formula	symmetry	case	theory	remark	result
zinc-blende InAs	F-43m	interstitial O	DD-RSH-CAM	-	shortest O–As separation, defect charge 0 1.74 Å
alpha-As2Te3	C2/m	interstitial O	r2SCAN+rVV10	this charge state isn't settled	shortest O–As separation, defect charge 0 1.75 Å; shortest O–As separation, defect charge -1 1.69 Å